1. BiRh4Sr2Sb3 in P-4m2: r2SCAN meta-GGA number of 4d electrons per rhodium atom in filled states 8.6, band center ε_4d − EF of occupied Rh states -2.46 eV, number of 6s electrons per bismuth atom in filled states 1.7, band center ε_6s − EF of occupied Bi states -11.54 eV, number of 6p electrons per bismuth atom in filled states 3.4, band center ε_6p − EF of occupied Bi states -3.61 eV